Calculated properties

Calculations on copper scandium telluride (CuScTe2) (space group I-42d, #122) with LDA yield a mean electron effective mass of 1.21 electron masses. Calculations on Rb3K3Te2SSe3 (space group R3, #146) with r2SCAN+D3(BJ)-ATM yield a mean electron effective mass of 0.35 electron masses. Calculations on barium silver bismuth sulfide (Ba2Ag5BiS6) (space group C2/m, #12) with rev-vdW-DF2 yield a mean electron effective mass of 0.57 electron masses. Calculations on Na2PbGeTe4 (space group I-42m, #121) with r²SCAN yield a mean electron effective mass of 0.26 electron masses. With r2SCAN+D3(BJ)-ATM, we obtain for Cs2SeF2Br3Cl (space group Fmm2, #42) a mean electron effective mass of 0.67 electron masses. With r²SCAN, we obtain for MgZn3SeTe2S (space group Pm, #6) a mean electron effective mass of 0.15 electron masses. Calculations on Mg2Ag2Ga2Se3S3 (space group P1) with GGA-PBEsol yield a mean electron effective mass of 0.13 electron masses. Calculations on RbGaCl3 (space group C2/m) with GGA-PBEsol yield a mean electron effective mass of 0.91 electron masses. Calculations on K3Sc3TeSe5 (space group Cm, #8) with HSE (remark: doubtful) yield a mean electron effective mass of 0.63 electron masses. With TASK, we obtain for ZnB2SiO6 (space group R-3, #148) a mean electron effective mass of 0.71 electron masses. Calculations on Sb2Sc2Se3STe2 (space group Cm, #8) with AK13 yield a mean electron effective mass of 0.73 electron masses. With GGA-PBEsol, we obtain for beryllium zinc sulfide (BeZn3S4) (space group P-43m, #215) a mean electron effective mass of 0.23 electron masses.